Calculated properties

Formula & Space group & Case & Functional & Remark & Result \\
\hline
an isolated pair of neutral Lu and Hf atoms & - & lowest electronic state found, relative to the separate atoms & scalar-relativistic Hartree-Fock & not checked against measurements; lacks spin-orbit coupling, which matters here & two-body interaction energy at 1.1 Å separation 161.0 eV; two-body interaction energy at 1.2 Å separation 102.6 eV; two-body interaction energy at 1.3 Å separation 67.03 eV; two-body interaction energy at 1.4 Å separation 44.28 eV; two-body interaction energy at 1.5 Å separation 29.43 eV; two-body interaction energy at 1.6 Å separation 19.76 eV \\
atomic H adsorbed on Ru(0001) precovered with 1.9 dmpd per nm² & - & 1.59 nm² cell, dmpd: 2,4-dimethylpentadienyl & rev-vdW-DF2 & - & q$_{Bader}$(ads) -0.26 e; work function change upon adsorption, ΔΦ 0.00 eV; highest adsorbate normal-mode frequency (harmonic approximation) 1159 cm⁻¹ \\
pristine α-Al$_{2}$O$_{3}$(0001) & - & Si atom (in H5Si2; bonded to 2 H and Si, and to O of the surface) of reacted Si2H6 (split into H5Si2 (on O) and H (on Al)), adsorption density 0.73 nm⁻² & PBEsol ΔSCF on r2SCAN+rVV10 geometries & not checked against measurements; other products may be lower & Si 2p3/2 binding energy shift relative to Si bonded to 3 H and Si in gas-phase Si$_{2}$H$_{6}$ 0.27 eV \\
clean (111) surface of copper & - & Mg atom (bonded to 4 C, and to 4 Cu of the surface) of intact adsorbed MgCp2, adsorption density 1.14 nm⁻² & PBEsol ΔSCF on r2SCAN+rVV10 geometries & its lab check passed, but had no case like this; partly dissociated, with a bond stretched by over 18%; its calibration, in a metal, may not carry over; at best metastable, as a reacted form is lower & binding energy of the Mg 2p3/2 photoemission line (zero at the Fermi level, calibrated using one measured line) 49.89 eV \\
F-decorated O vacancy near the interface of amorphous SiO$_{2}$ on amorphous InGaZnO$_{4}$ & - & within non-crystalline InGaZnO$_{4}$, 0.8 Å from interface no. 1 & HSE06 & one site in one model; a lower structure may be missing; not checked against measurements & reaction energy of passivation with F$_{2}$ as the atomic reservoir, E$_{F}$ at midgap of amorphous InGaZnO$_{4}$ (negative if exothermic) -3.58 eV; passivation reaction energy with HF as source and 1/2 H$_{2}$ as by-product, E$_{F}$ at mid-gap of amorphous InGaZnO$_{4}$ (negative if exothermic) -0.67 eV \\
amorphous mixed oxide of indium, gallium and zinc in the atomic proportions 3:1:2 & - & O atom (bonded to 3 In; 3.76 Å from the defect) at interstitial H (charge -1; as a hydroxyl; nearest metals Ga at 2.4 Å, In at 2.6 Å, In at 2.7 Å, Zn at 3.3 Å and In at 3.6 Å) & r²SCAN & such values missed their lab check; a learned potential made the glass; it may ionize in a larger cell; metals trap two of the electrons, and in HSE06 such forms are almost never as stable as charge +1 & ¹⁷O quadrupole coupling constant (C_Q) 5.82 MHz; EFG asymmetry parameter η 0.52 \\
amorphous mixed oxide of indium, gallium and zinc in the atomic proportions 1:3:2 & - & In atom (bonded to 5 O; to 4 O without the defect; 2.66 Å from the defect) at interstitial H (charge -1; as a hydroxyl; nearest metals Zn at 2.6 Å, In at 2.6 Å, In at 2.7 Å, Ga at 3.0 Å and Ga at 3.1 Å) & r²SCAN & such values missed their lab check, which had only other elements; a learned potential made the glass; metals trap two of the electrons, and in HSE06 such forms are almost never as stable as charge +1 & ¹¹⁵In NMR quadrupolar coupling parameter C_Q -295 MHz; EFG asymmetry parameter η 0.18 \\
Hf$_{0.5}$Zr$_{0.5}$O$_{2}$ + 9.38 at.% Cd (cation basis), orthorhombic Pbca, antipolar, with 4.69% of O sites empty to balance the dopant charge & - & zero external stress, random alloy modelled by one Zr$_{15}$Hf$_{14}$Cd$_{3}$O$_{61}$ SQS & HSE06 on r2SCAN+rVV10 geometries & not checked against measurements & computed energy band gap (counting any defect levels) 4.72 eV \\
YRh2Ge2 & I4/mmm & r2SCAN structure & r2SCAN + SOC & - & specific Sharvin conductance, (001) plane 0.558 ×10¹⁵ S/m²; specific Sharvin conductance, (100) plane 0.401 ×10¹⁵ S/m²; specific Sharvin conductance, (110) plane 0.388 ×10¹⁵ S/m²; specific Sharvin conductance, (101) plane 0.427 ×10¹⁵ S/m²; specific Sharvin conductance, (111) plane 0.412 ×10¹⁵ S/m² \\
4H-SiC & P63mc & Cr on Si's site, in its lowest form at each charge & HSE06 & not checked against measurements & lowest principal value of the force dipole tensor at defect charge q = 0 (positive when it dilates the crystal) 3.3 eV; P$_{2}$ (q = 0), elastic dipole tensor eigenvalue with P$_{1}$ ≤ P$_{2}$ ≤ P$_{3}$ (positive for expansion) 4.7 eV; highest principal component of the elastic dipole tensor, P$_{max}$ (charge state 0, positive for expansion of the host) 4.7 eV \\
reduced-density amorphous InGaZnO$_{4}$ (ρ = 5.24 g cm⁻³) & - & Zn atom (bonded to 3 O; to 4 O without the defect; 2.79 Å from the defect) at an O vacancy holding one H (charge -1; as H on metal; the missing O was bonded to 1 In and 2 Zn; nearest metals Zn at 1.9 Å, In at 2.4 Å, Zn at 2.8 Å, Ga at 3.2 Å and Ga at 3.4 Å) & HSE06 on r2SCAN geometries & such values missed their lab check; a learned potential made the glass; metals trap two of the electrons, and in HSE06 such forms are almost never as stable as charge +1 & ⁶⁷Zn quadrupole coupling C_Q (eQV_zz/h) 52.5 MHz \\
gas-phase reaction SnMe3(SiCl3) → SnMe3 + SiCl3 & - & - & ωB97M(2)//PBE0-D3(BJ) & - & bond dissociation enthalpy at 298 K 297.7 kJ mol⁻¹ \\
Ir(111) with one fcc-bound O atom per four top-layer Ir atoms (2×2 periodicity) & - & C atom (bonded to 3 H and Si; one of 2 alike) of intact adsorbed SiMe2(NMe2)2, adsorption density 0.98 nm⁻² & r2SCAN+rVV10 & - & shortest C-H bond distance 1.09 Å; C-H bond length (max) 1.10 Å; C-Si bond distance 1.85 Å; z − z(top heavy atom of the adsorbate-free surface) 2.7 Å \\
the gas-phase dissociation Si(nPr)F3 → SiF3 + nPr & - & - & PBE0-D3(BJ)//ωB97X-D3(BJ) & not checked against measurements & bond dissociation energy D_0 4.03 eV \\
Er-substituted m-phase Hf$_{0.5}$Zr$_{0.5}$O$_{2}$ (P21/c) with an Er cation fraction of 6.25% and a compensating O-vacancy fraction of 1.56% & - & +2% biaxial strain relative to the polar phase's (001) plane, lowest-energy orientation for this phase, one Hf$_{15}$Zr$_{15}$Er$_{2}$O$_{63}$ SQS cell & LDA & not checked against measurements & tr(ε^S)/3 (static, relative) 17.9; out-of-plane static dielectric constant at constant strain, long and twofold axes lying in the film plane 20.2; ⟨ε$_{∞}$⟩ 5.03; smallest principal component of the clamped static dielectric tensor 15.4; intermediate principal static κ at fixed strain 18.2; highest principal component of the static clamped-strain permittivity 20.2 \\
regular Si-O bond near the interface of HfO2/SiO2 on Si0.75Ge0.25(001) strained to Si & - & 0.5 Å into the amorphous SiO2 from interface 1, the upper (001) face of Si0.75Ge0.25 against SiO2, total charge 0, reaction: Si-O + NH3 → Si-NH2 + H-O & r²SCAN & one path at one site in one model; the products have a lower arrangement; only H's modes are counted; not checked against measurements & ZPE correction to the forward barrier (H) -0.141 eV; ΔZPE of the forward barrier for D -0.100 eV; zero-point energy correction to the reverse barrier for hydrogen -0.109 eV; ΔZPE‡_rev (D) -0.077 eV; zero-point energy correction to the reaction energy, with hydrogen -0.032 eV; ZPE(final state) − ZPE(initial state), D isotope -0.023 eV \\